With vdW-DF, we obtain for HfScTi2P2 (space group P4mm) (remark: doubtful: it includes the strain energy of another functional's geometry) an energy of mixing ΔE_mix (reference states: ScTiP and HfTiP, both in space group P4/nmm) of -2.282 meV per atom.